Calculated properties

TaAl3 (space group I4/mmm), D022 structure, in biaxial tension in (001), equal strains in the plane, free along its normal | r²SCAN | tension-positive in-plane direct stress along [100] at the highest stress reached 23.3 GPa | in-plane normal stress perpendicular to [100] at maximum stress (tension positive) 23.3 GPa | minimum Ta–Al distance at maximum stress among atoms that are neighbors in the unstrained crystal 2.94 Å | maximum Ta–Al bond length at peak stress (bonds as defined in the unstrained crystal) 3.09 Å | min. Al-Al distance at max. stress (neighbors defined at zero strain) 2.94 Å | largest separation of initially neighboring aluminum atoms at the highest stress reached 3.09 Å
InAs (indium arsenide) (space group F-43m), uniaxial strain εzz, z ⊥ (111), εxx = εyy = εxy = 0 | r²SCAN | tension-positive in-plane direct stress along [1-10] at the highest stress reached 2.15 GPa | in-plane normal stress perpendicular to [1-10] at maximum stress (tension positive) 2.15 GPa | minimum In–As distance at maximum stress among atoms that are neighbors in the unstrained crystal 2.7 Å | maximum In–As bond length at peak stress (bonds as defined in the unstrained crystal) 3.02 Å